* silver tetrathioarsenate (space group Pmn2₁, No. 31): r²SCAN crystal density 4.84 g/cm3, formation energy ΔEcp relative to the most competing phases -2 meV/atom, cohesive energy per atom 3.06 eV/atom
* AcTa₃O₉ (space group Pnma, No. 62): r²SCAN crystal density 9.36 g/cm3, formation energy ΔEcp relative to the most competing phases -7 meV/atom, cohesive energy per atom 7.39 eV/atom
* Zr₅Pd₆Sn₆Sb₃ (space group P222₁, No. 17): GGA-PBEsol crystal density 8.27 g/cm3, formation energy ΔEcp relative to the most competing phases 80 meV/atom, total density of states (TDOS) at EF 0.43 per eV per atom
* Cs₂Sr₃Ti₄O₁₁F₂ (space group I4/mmm, No. 139): r2SCAN+rVV10 crystal density 5.22 g/cm3, formation energy ΔEcp relative to the most competing phases 19 meV/atom, cohesive energy per atom 6.12 eV/atom
* PdSi₉ (space group R3̄m, No. 166), no spin: r²SCAN crystal density 3.03 g/cm3, cohesive energy per atom 4.67 eV/atom, total density of states (TDOS) at EF 0.143 per eV per atom
* Sc₅ZrN₄ (space group P3̄m1, No. 164): r2SCAN+rVV10 crystal density 4.46 g/cm3, formation energy ΔEcp relative to the most competing phases 38 meV/atom, cohesive energy per atom 6.40 eV/atom, total density of states (TDOS) at EF 0.30 per eV per atom
* BaCu₂GeSe₂S₂ (space group P3₁21, No. 152): r²SCAN crystal density 4.97 g/cm3, formation energy ΔEcp relative to the most competing phases 18 meV/atom, cohesive energy per atom 3.98 eV/atom
* Cu₆ZnO₈ (space group Fm3̄m, No. 225): r²SCAN crystal density 5.22 g/cm3, formation energy ΔEcp relative to the most competing phases 46 meV/atom, cohesive energy per atom 3.97 eV/atom, total density of states (TDOS) at EF 0.20 per eV per atom
* Sr2Hf3Zn7 (space group R-3m): r2SCAN+rVV10 crystal density 7.26 g/cm3, formation energy ΔEcp relative to the most competing phases 12 meV/atom, cohesive energy per atom 3.23 eV/atom, total density of states (TDOS) at EF 0.50 per eV per atom
* oxammite ((NH₄)₂C₂O₄·H₂O): r²SCAN crystal density 1.54 g/cm3, formation energy ΔEcp relative to the most competing phases 27 meV/atom, cohesive energy per atom 4.12 eV/atom
* AlSi2P (space group R3m): r2SCAN+rVV10 crystal density 2.32 g/cm3, formation energy ΔEcp relative to the most competing phases 81 meV/atom, cohesive energy per atom 4.51 eV/atom
* KAg₃GaTa₃O₁₂ (space group P2₁/m, No. 11): GGA-PBEsol crystal density 8.35 g/cm3, formation energy ΔEcp relative to the most competing phases 101 meV/atom, total density of states (TDOS) at EF 0.25 per eV per atom